Formula	Symmetry	System	Theory	Result	measured
GeSe2	Fdd2	under biaxial strain of +2.4% in the (100) plane, other dimensions fixed	PET-OMat-S+D3(BJ) (machine-learned potential)	E(ε) − E(0) 4.144 meV atom⁻¹; average of the two in-plane principal stresses (tension taken as positive) 0.877 GPa	-
Mn4N	Pm-3m	-1.6% uniaxial strain along [111]	DFT-LDA	D(E) averaged from about 0.2 eV below to about 0.2 eV above EF 0.915 states/eV per atom; DOS spin polarization near EF 53.88 %; largest on-site spin moment 2.581 μB; E(ε) − E(0) 3.216 meV atom⁻¹; σ (uniaxial, tension positive) -6.733 GPa	unstrained Mn4N (perovskite type, Pm-3m): ordered moment 0.9 μB (for Mn, Mn(f) site, antiparallel to Mn(e))
Na2SnI4	Cmmm	-	GGA-PBEsol	lowest q = 0 optical phonon frequency ν_opt (minus sign if imaginary) 31.59 cm-1	-
HfSn4S8Se2	P3m1	-	DFT-LDA	calculated direct band gap 0.962 eV	-
PbCaZnS3	Cmcm	-	GGA-PBEsol	effective mass of electrons 0.36 m₀	-
MgZrF6	P4/mmm	P4/mmm order with 33% unlike pairs	MACE-MPA-0 (machine-learned potential)	cell volume per atom 17.5 Å3/atom	-
CsCl-type RuAl	-	strained +1.5% in shear between [001] and [110]	PET-MAD-S 1.6 (machine-learned potential)	E(ε) − E(0) 1.214 meV atom⁻¹; shear stress 1.913 GPa	-
MoSiGe	P3212	under biaxial strain of +1.5% in the (11-20) plane	PET-MAD-S 1.6 (machine-learned potential)	E(ε) − E(0) 7.751 meV atom⁻¹; average of the two in-plane principal stresses (tension taken as positive) 5.761 GPa	-